Simulation summary

Crystal, System, Theory, Remark, ¹¹⁵In NQCC (C_Q) [MHz]
amorphous InGaZnO4, "In atom (bonded to 5 O at 2.05 to 2.24 Å), defect-free, quenched sample 1", HSE06 on r2SCAN geometries, "such values missed their lab check, which had only other elements; a learned potential made the glass", 269